Calculated properties

## Sr2MnNi3Ge4 in C222, Ag substituting for Ni (5-fold site), 1 in 9
PBEsol results
remark: doubtful: it relaxed to a cell whose proportions differ from the given one's by over 8%
substitution energy: 0.68 eV

## PtY8Ge3Te4 in R-3m, La incorporated on the Y sublattice (next to 3 Ge and 3 Te), 1 in 16
PET-OMAD-S (machine-learned potential) results
substitution energy: 0.45 eV

## Sn2S3Se, Bi incorporated on the Se sublattice in a sheet, 1 in 6
PET-OMat-S (machine-learned potential) results
substitution energy: 1.72 eV

## AgIr3La2Sb4 in P-4m2, In incorporated on the Ir sublattice (4-fold site), 1 in 12
r²SCAN results
remark: doubtful
substitution energy: 0.08 eV

## AgPd3La2Ge4 in C222, Ga incorporated on the Ge sublattice (site 1 of 3), 1 in 12
r²SCAN results
substitution energy: -0.17 eV

## AgScNa2F6 in R3, Cl incorporated on the F sublattice (4-fold site), 1 in 24
PBEsol results
substitution energy: 2.12 eV

## purple gold (Al2Au), Re incorporated on the Au sublattice, 1 in 16
MACE-MPA-0 (machine-learned potential) results
substitution energy: 1.94 eV

## PdPtTe2Se2 in P21/c, Cl incorporated on the Se sublattice, 1 in 8
LDA results
remark: doubtful: it includes the strain energy of another functional's geometry
substitution energy: -0.26 eV

## GeTe, As incorporated on the Te sublattice (2-fold site) in a sheet, 1 in 16
LDA results
remark: doubtful: it includes the strain energy of another functional's geometry
substitution energy: 0.71 eV

## CaAsSe3 in P1, I incorporated on the Se sublattice (site 4 of 6), 1 in 18
r²SCAN results
remark: doubtful: the cell, or its vacuum, may be too small for this result
substitution energy: 0.35 eV

## Sn7MgO8 in I4mm, Al incorporated on the Sn sublattice (site 4 of 7), 1 in 14
rVV10 results
remark: doubtful
substitution energy: -1.10 eV

## FeTa4P in P4/mcc, Pt incorporated on the Fe sublattice, 1 in 4
LDA results
remark: doubtful: it includes the strain energy of another functional's geometry
substitution energy: -0.33 eV

## CdSbP in C2, Bi incorporated on the Sb sublattice, 1 in 8
LDA results
remark: doubtful: it includes the strain energy of another functional's geometry
substitution energy: 0.19 eV

## Al9LaCa2 in R-3m, Ba incorporated on the La sublattice, 1 in 4
MACE-MPA-0 (machine-learned potential) results
substitution energy: 0.94 eV

## beta-MoMgO4 in C2/m, Zn incorporated on the Mo sublattice (site 2 of 2), 1 in 4
HSE06 results
substitution energy: 10.71 eV

## Mg2C3 in C2/m, Si incorporated on the C sublattice (5-fold site), 1 in 36
r²SCAN+rVV10 results
substitution energy: 2.53 eV

## GaPtZr4 in I422, Hf incorporated on the Zr sublattice, 1 in 16
HSE06 results
remark: doubtful: the cells may differ in a second way, such as a distortion that only some of them made, so their differences needn't come from the stated change
substitution energy: 0.04 eV

## Pd2Ge in P31m, In incorporated on the Pd sublattice (11-fold site), 1 in 18
HSE06 results
substitution energy: 1.21 eV

## W6NbTa in P4/mmm, Mo incorporated on the Ta sublattice, 1 in 4
HSE06 results
substitution energy: 0.17 eV

## MgZn2Te3 in Cc, Se substituting for Te (site 3 of 3), 1 in 18
r²SCAN results
substitution energy: -0.48 eV

## A15 Nb3Sn in Pm-3n, Ge substituting for Sn, 1 in 8
HSE06 results
substitution energy: -0.52 eV

## MnMoWV in F-43m, Ti incorporated on the vanadium sublattice, 1 in 8
mBEEF results
remark: doubtful: it includes the strain energy of another functional's geometry
substitution energy: -0.73 eV

## CdAs2 in I4122, Re incorporated on the Cd sublattice, 1 in 8
PBEsol results
substitution energy: 3.38 eV

## β-Mn-type Al2Mo3C, Sn incorporated on the Al sublattice, 1 in 16
r²SCAN results
substitution energy: 1.41 eV